Relaxed structures from a DFT study of the etch step (*Si)(*SiH)2SiH + Br(g) → (*Si)(*SiH)2Si• + HBr(g) (Br• taking H) on Si(110), with one H on each top Si atom

They can include metastable forms, forms that only their symmetry keeps from distorting, and reference structures, such as a clean host or a free molecule. Many lattices were held, and may come from another functional. Learned potentials proposed many of the starting structures, and made any amorphous part.

A slab (1 Br, 24 H and 60 Si atoms, net moment 1 μB), relaxed in r2SCAN+rVV10 with the first 24 atoms held:
85
Lattice="11.531 0 0 0 10.8715 0 0 0 25" pbc="T T F"
H 0 0.874 6
H 3.844 0.874 6
H 7.687 0.874 6
H 1.922 3.203 6
H 5.766 3.203 6
H 9.609 3.203 6
H 0 6.309 6
H 3.844 6.309 6
H 7.687 6.309 6
H 1.922 8.639 6
H 5.766 8.639 6
H 9.609 8.639 6
Si 0 0 7.214
Si 3.844 0 7.214
Si 7.687 0 7.214
Si 1.922 4.077 7.214
Si 5.766 4.077 7.214
Si 9.609 4.077 7.214
Si 0 5.436 7.214
Si 3.844 5.436 7.214
Si 7.687 5.436 7.214
Si 1.922 9.513 7.214
Si 5.766 9.513 7.214
Si 9.609 9.513 7.214
Si 0 1.358 9.127
Si 3.843 1.362 9.126
Si 7.689 1.362 9.126
Si 1.92 2.718 9.127
Si 5.766 2.719 9.128
Si 9.612 2.718 9.127
Si 0 6.792 9.129
Si 3.842 6.794 9.13
Si 7.689 6.794 9.13
Si 5.765 8.147 9.115
Si 1.921 8.152 9.128
Si 9.61 8.153 9.128
Si 0 0 11.047
Si 3.841 0.001 11.042
Si 7.69 0.001 11.041
Si 1.919 4.07 11.05
Si 5.766 4.078 11.048
Si 9.612 4.07 11.049
Si 0 5.434 11.049
Si 3.841 5.431 11.046
Si 7.69 5.431 11.046
Si 1.922 9.513 11.045
Si 5.766 9.527 11.018
Si 9.609 9.513 11.045
Si 5.766 8.109 12.858
Si 3.855 1.347 12.966
Si 7.676 1.347 12.965
Si 0 1.352 12.971
Si 1.926 2.707 12.969
Si 5.765 2.717 12.965
Si 9.605 2.707 12.968
Si 0 6.805 12.961
Si 3.84 6.794 12.97
Si 7.691 6.794 12.97
Si 1.926 8.158 12.966
Si 9.605 8.158 12.966
Si 1.919 4.09 14.869
Si 5.765 4.078 14.877
Si 9.612 4.089 14.869
Si 0 5.433 14.862
Si 3.847 5.424 14.878
Si 7.684 5.424 14.878
Si 1.93 9.512 14.883
Si 9.601 9.512 14.883
Si 0 10.847 14.876
Si 3.774 0.09 14.953
Si 7.758 0.09 14.953
H 5.766 8.479 15.585
Si 5.766 9.961 15.715
H 3.481 1.1 16.015
H 8.051 1.101 16.015
H 0 0.848 16.088
H 1.905 3.233 16.093
H 5.765 3.199 16.086
H 9.626 3.233 16.093
H 0 6.3 16.079
H 3.848 6.298 16.09
H 7.683 6.297 16.09
H 1.924 8.636 16.093
H 9.607 8.636 16.093
Br 5.767 10.307 17.946

A slab (1 Br, 24 H and 60 Si atoms, net moment 1 μB), relaxed in r2SCAN+rVV10 with the first 24 atoms held:
85
Lattice="11.531 0 0 0 10.8715 0 0 0 25" pbc="T T F"
H 0 0.874 6
H 3.844 0.874 6
H 7.687 0.874 6
H 1.922 3.203 6
H 5.766 3.203 6
H 9.609 3.203 6
H 0 6.309 6
H 3.844 6.309 6
H 7.687 6.309 6
H 1.922 8.639 6
H 5.766 8.639 6
H 9.609 8.639 6
Si 0 0 7.214
Si 3.844 0 7.214
Si 7.687 0 7.214
Si 1.922 4.077 7.214
Si 5.766 4.077 7.214
Si 9.609 4.077 7.214
Si 0 5.436 7.214
Si 3.844 5.436 7.214
Si 7.687 5.436 7.214
Si 1.922 9.513 7.214
Si 5.766 9.513 7.214
Si 9.609 9.513 7.214
Si 0 1.361 9.126
Si 3.843 1.359 9.125
Si 7.689 1.36 9.125
Si 1.922 2.719 9.128
Si 5.766 2.714 9.122
Si 9.609 2.719 9.128
Si 0 6.795 9.126
Si 3.844 6.796 9.127
Si 7.687 6.796 9.127
Si 1.921 8.153 9.127
Si 5.765 8.154 9.128
Si 9.61 8.153 9.127
Si 0 0.004 11.045
Si 3.843 -0.001 11.042
Si 7.689 -0.001 11.041
Si 1.921 4.078 11.046
Si 5.766 4.08 11.036
Si 9.611 4.078 11.045
Si 0.001 5.437 11.045
Si 3.843 5.436 11.046
Si 7.689 5.436 11.046
Si 1.92 9.515 11.042
Si 5.766 9.514 11.046
Si 9.612 9.515 11.042
Si 5.766 2.696 12.948
Si 0 1.359 12.966
Si 3.836 1.353 12.962
Si 7.696 1.353 12.962
Si 1.921 2.72 12.965
Si 9.611 2.72 12.964
Si 0.001 6.795 12.963
Si 3.842 6.808 12.956
Si 7.691 6.808 12.956
Si 1.917 8.161 12.963
Si 5.767 8.163 12.972
Si 9.616 8.16 12.962
Si 5.766 4.155 14.762
Si 1.92 4.083 14.878
Si 9.613 4.082 14.876
Si 0.001 5.429 14.875
Si 3.83 5.44 14.872
Si 7.703 5.438 14.871
Si 1.923 9.524 14.874
Si 5.767 9.534 14.882
Si 9.61 9.521 14.873
Si 0 10.862 14.876
Si 3.841 10.869 14.878
Si 7.693 10.868 14.877
H -0.001 0.867 16.086
H 3.834 0.884 16.079
H 7.703 0.882 16.078
H 1.931 3.216 16.094
H 9.604 3.214 16.091
H -0.001 6.303 16.087
H 3.871 6.301 16.09
H 7.663 6.299 16.09
H 1.922 8.645 16.083
H 9.61 8.643 16.082
H 5.766 8.656 16.091
H 5.778 3.244 16.48
Br 5.795 2.735 17.934
